Calculated properties

[DFT (r2SCAN)] UCr6P4 (P-6m2): states at the Fermi level per eV per atom of its element (U 6d) = 0.25, states at the Fermi level per eV per atom of its element (U 5f) = 1.25, states at the Fermi level per eV per atom of its element (Cr 3d) = 0.40, states at the Fermi level per eV per atom of its element (P 3p) = 0.073
[hybrid DFT (HSE06)] RbTiCl4 (C2/c, #15): sizes of the largest moments within atomic spheres (Ti) = 0.81 μB
[r2SCAN+rVV10 shifted to the HSE06 gap] K6I5Br (C2/m, #12): refractive index at long wavelengths = 1.71, electronic permittivity = 2.92, refractive index at 589 nm = 1.74, birefringence at long wavelengths = 0.000, birefringence at 589 nm = 0.000, Abbe number = 28
[r2SCAN+U] CsNiGaF6 (Imma): volume = 15 Å³/atom
[DFT (r2SCAN)] Ba4Au3Ge (Pmm2, #25): states at the Fermi level per eV per atom of its element (Ba 5d) = 0.69, states at the Fermi level per eV per atom of its element (Au 5d) = 0.047, states at the Fermi level per eV per atom of its element (Ge 4s) = 0.022, states at the Fermi level per eV per atom of its element (Ge 4p) = 0.66
[hybrid DFT (HSE06)] BeAs2 (C2/c): calculated band gap = 1.0 eV
[DFT (r2SCAN)] Cs2PbO3 (Cmcm, #63): electrons per atom (filled shells, Cs 5p) = 5.9, band centre from the valence band top (filled shells, Cs 5p) = -7.17 eV, electrons per atom (filled shells, Pb 6s) = 1.0, band centre from the valence band top (filled shells, Pb 6s) = -6.14 eV, electrons per atom (filled shells, Pb 6p) = 1.0, band centre from the valence band top (filled shells, Pb 6p) = -2.30 eV
[r2SCAN+U shifted to the HSE06 gap] Tl3Zn2NiF9 (P-3m1, #164): onset of direct absorption at 1 per μm = 4.85 eV, calculated onset above band gap = 0.13 eV, onset of direct absorption at 10 per μm = 5.69 eV, direct absorption at 589 nm = 0.00 per μm, efficiency of an ideal solar cell 0.5 μm thick by direct absorption = 0.0 %
[r2SCAN+rVV10] PdBiSb (Pmn2_1, #31): electrons per atom (filled shells, Sb 5s) = 1.7, band centre from the Fermi level (filled shells, Sb 5s) = -9.31 eV, electrons per atom (filled shells, Sb 5p) = 3.3, band centre from the Fermi level (filled shells, Sb 5p) = -3.09 eV
[hybrid DFT (HSE06)] NpOF (Pmmn, #59): calculated least direct gap = 2.74 eV
[DFT (r2SCAN)] HfAgAu (P4/mmm): plasma frequency = 2.80 eV, rms Fermi velocity = 4.25 ×10⁵ m/s, resistivity times mean free path = 30.0 ×10⁻¹⁶ Ω m², lowest plasma frequency = 1.48 eV, highest plasma frequency = 3.27 eV, resistivity times mean free path along best axis = 22.4 ×10⁻¹⁶ Ω m²
[DFT (r2SCAN)] Ru2SbTe3 (Pm): states at the Fermi level per eV per atom of its element (Ru 4d) = 0.42, states at the Fermi level per eV per atom of its element (Sb 5s) = 0.013, states at the Fermi level per eV per atom of its element (Sb 5p) = 0.24, states at the Fermi level per eV per atom of its element (Te 5s) = 0.008, states at the Fermi level per eV per atom of its element (Te 5p) = 0.16